Simulation summary

With HSE06-D3(BJ)//r2SCAN+rVV10 with a ωB97M-V cluster correction, we obtain for the etch step (*O)3Si(OSi(CH3)3) + H2O(g) → (*O)2Si(OH)(OSi(CH3)3) + *OH (H2O breaking the Si-O back bond) on amorphous SiO2 with 2.1 OSiMe3 and 2.1 OH per nm² (at the Si that starts bonded to O at 1.59, O at 1.61, O at 1.65 and O at 1.65 Å, whose 1.65 Å bond breaks, 1.45 nm² cell) (remark: not checked against measurements; one patch of a glass that a learned potential made; one site of one small amorphous model) an E<sub>ads</sub> of the reactant (negative if bound) of -0.32 eV and an E<sub>rxn</sub> (product minus isolated reactants) of -1.02 eV. Calculations on the reaction Ge-H* + ZrCl4 → Ge-Cl* + ZrHCl3 (ligand's swap with surface hydrogen) on H-passivated Ge(100)-(2×1), each dimer atom bonded to one H (surface cell area 1.28 nm²) with rev-vdW-DF2//r2SCAN+rVV10 (remark: not checked against measurements) yield a reactant adsorption energy (negative if bound) of -0.48 eV, an E<sub>rxn</sub> (separated products vs. separated reactants) of 1.28 eV, a reaction energy ΔE, separated reactants → adsorbed products (before desorption) of 0.53 eV and a desorption energy of the gas-phase product of 0.75 eV. Calculations on the reaction Si2Cl6(g) → Si2Cl5* + Cl* (dissociative adsorption) at the two atoms of one dimer (bare Si and bare Si) on (001)-oriented Si with an otherwise Cl-saturated 2×1 surface reconstruction (2.36 nm² surface cell) with HSE06-D3(BJ)//r2SCAN+rVV10 with a ωB97M-V cluster correction (remark: not checked against measurements) yield an E<sub>ads</sub> before reaction (negative = bound) of -0.81 eV and a relative energy of the product (non-interacting reactants taken as zero) of -2.33 eV.